Computed values

Within phonons alone in r²SCAN, at 300 K, BaN (space group C2/m, monoclinic) is found to have a mean free path of electrons at 300 K in r2SCAN, with any correction for spin-orbit coupling of 3.6 nm and a phonon-limited resistivity at 300 K in r2SCAN, with any correction for spin-orbit coupling of 74.45 μΩ cm. Within phonons alone in r²SCAN, at 300 K, Cd7Li (space group Fm-3m, cubic) is found to have a mean free path of electrons at 300 K in r2SCAN, with any correction for spin-orbit coupling of 10.3 nm and a phonon-limited resistivity at 300 K in r2SCAN, with any correction for spin-orbit coupling of 10.51 μΩ cm. Within phonons alone in r²SCAN, at 300 K, Sr2ZnAl7 (space group P-4m2) is found to have a mean free path of electrons at 300 K in r2SCAN, with any correction for spin-orbit coupling of 14.0 nm and a phonon-limited resistivity at 300 K of 18.33 μΩ cm. In2S (space group R-3m) was studied in phonons alone in r²SCAN, at 300 K, where its mean free path of electrons at 300 K in r2SCAN, with any correction for spin-orbit coupling equals 3.8 nm and its phonon-limited resistivity at 300 K equals 72.99 μΩ cm. Hf2MoSi2 (space group P4/mbm) was studied in the Boltzmann equation for a metal (on r²SCAN's electron-phonon coupling, with PBEsol's spin-orbit correction), where its mean free path of electrons at 300 K in r2SCAN, with any correction for spin-orbit coupling equals 7.5 nm, its phonon-limited resistivity at 300 K in r2SCAN, with any correction for spin-orbit coupling equals 51.17 μΩ cm, its resistivity at 300 K of a square wire 8 nm wide in r2SCAN, with any correction for spin-orbit coupling equals 88.2 μΩ cm, its Drude lifetime of the electrons at 300 K in r2SCAN, with any correction for spin-orbit coupling equals 17.6 fs, its ratio of the highest to the lowest resistivity by direction equals 1.12 and its phonon-limited resistivity at 300 K along the best direction equals 49.30 μΩ cm. Ti3ZnO (space group Cmcm) was studied in phonons alone in r²SCAN, at 300 K, where its mean free path of electrons at 300 K in r2SCAN, with any correction for spin-orbit coupling equals 3.2 nm and its phonon-limited resistivity at 300 K in r2SCAN, with any correction for spin-orbit coupling equals 44.98 μΩ cm. Within the Boltzmann equation for a metal (on r²SCAN's electron-phonon coupling, with PBEsol's spin-orbit correction), Bi3Sc4Se (space group Cmmm, orthorhombic) is found to have a mean free path of electrons at 300 K in r2SCAN, with any correction for spin-orbit coupling of 7.4 nm, a phonon-limited resistivity at 300 K of 35.56 μΩ cm, a resistivity at 300 K of a square wire 8 nm wide in r2SCAN, with any correction for spin-orbit coupling of 51.5 μΩ cm, a Drude lifetime of the electrons at 300 K in r2SCAN, with any correction for spin-orbit coupling of 13.6 fs, a ratio of the highest to the lowest resistivity by direction in r2SCAN, with any correction for spin-orbit coupling of 1.13 and a phonon-limited resistivity at 300 K along the best direction in r2SCAN, with any correction for spin-orbit coupling of 33.51 μΩ cm. Y3As2Te (space group P-3m1, trigonal) was studied in the Boltzmann equation for a metal (on r²SCAN's electron-phonon coupling, with PBEsol's spin-orbit correction), where its mean free path of electrons at 300 K in r2SCAN, with any correction for spin-orbit coupling equals 15.1 nm, its phonon-limited resistivity at 300 K in r2SCAN, with any correction for spin-orbit coupling equals 20.23 μΩ cm, its resistivity at 300 K of a square wire 8 nm wide in r2SCAN, with any correction for spin-orbit coupling equals 42.2 μΩ cm, its Drude lifetime of the electrons at 300 K in r2SCAN, with any correction for spin-orbit coupling equals 20.8 fs, its ratio of the highest to the lowest resistivity by direction in r2SCAN, with any correction for spin-orbit coupling equals 2.98 and its phonon-limited resistivity at 300 K along the best direction in r2SCAN, with any correction for spin-orbit coupling equals 15.75 μΩ cm.